DFT results

Calculations on orthorhombic RhO2H (P212121) with DFT (r2SCAN) yield a crystallographic density Dx of 6.90 g/cc and a ΔE vs. competing phases of -68 meV/atom.
Calculations on hexagonal CaGeSi3 (P63mc) with DFT (r2SCAN) yield a crystallographic density Dx of 3.02 g/cc, a ΔE vs. competing phases of 53 meV/atom, an E_coh of 4.24 eV per atom and a N(EF) of 0.05 per eV per atom.
Calculations on MgFeO3 (R3) with DFT (r2SCAN) yield a crystallographic density Dx of 4.42 g/cc and an E_coh of 5.01 eV per atom.
With r²SCAN+U, we obtain for rhombohedral aluminum chromium fluoride AlCrF6 (R-3) a crystallographic density Dx of 3.58 g/cc and a ΔE vs. competing phases of 6 meV/atom.
Calculations on tetragonal RhFeSbO6 (P42nm) with r²SCAN+U yield a crystallographic density Dx of 6.37 g/cc and a ΔE vs. competing phases of 44 meV/atom.
With DFT (PBE), we obtain for BaTaS3 (P63/mmc) a crystallographic density Dx of 5.79 g/cc, a ΔE vs. competing phases of -9 meV/atom, an E_coh of 5.35 eV per atom and a N(EF) of 0.28 per eV per atom. Experimentally, it has a density of 5.8 g/cm³ (hexagonal, BaVS3 type).
With r²SCAN+D4, we obtain for orthorhombic C5N3Cl3 (Cmcm) a crystallographic density Dx of 1.76 g/cc and a ΔE vs. competing phases of 213 meV/atom.
With r²SCAN+U, we obtain for monoclinic calcium iron oxide Ca4FeO5 (Cm) a crystallographic density Dx of 3.79 g/cc and a ΔE vs. competing phases of 33 meV/atom.
With DFT (r2SCAN), we obtain for K3Cr2VO6 (C2/m) a crystallographic density Dx of 4.23 g/cc and an E_coh of 4.79 eV per atom.
Calculations on tetragonal Sc-Pd-Ga compound ScPd2Ga7 (I4/mmm) (no spin) with DFT (r2SCAN) yield a crystallographic density Dx of 7.22 g/cc, an E_coh of 3.71 eV per atom and a N(EF) of 0.24 per eV per atom.
With DFT (PBE), we obtain for orthorhombic lithium iron fluoride Li2FeF4 (Cmmm) a crystallographic density Dx of 3.04 g/cc, a ΔE vs. competing phases of 55 meV/atom and an E_coh of 4.31 eV per atom.
Calculations on orthorhombic potassium manganese sulfide K2MnS2 (Ibam) with DFT (r2SCAN) yield a crystallographic density Dx of 2.46 g/cc, a ΔE vs. competing phases of -48 meV/atom and an E_coh of 3.52 eV per atom.
Calculations on triclinic KHSO4·H2O (P1) with r²SCAN+rVV10 yield a crystallographic density Dx of 2.08 g/cc and an E_coh of 4.02 eV per atom.
With DFT (r2SCAN), we obtain for monoclinic lithium iron sulfide Li5Fe3S6 (Cm) a crystallographic density Dx of 2.63 g/cc, a ΔE vs. competing phases of 19 meV/atom and an E_coh of 3.89 eV per atom.
Calculations on monoclinic cesium aluminum sulfide CsAlS2 (C2/c) with r²SCAN+rVV10 yield a crystallographic density Dx of 3.09 g/cc and an E_coh of 4.23 eV per atom.
Calculations on tetragonal strontium beryllium nitride SrBeN3 (P4/mbm) with DFT (PBE) yield a crystallographic density Dx of 3.41 g/cc, a ΔE vs. competing phases of 32 meV/atom, an E_coh of 4.87 eV per atom and a N(EF) of 0.33 per eV per atom.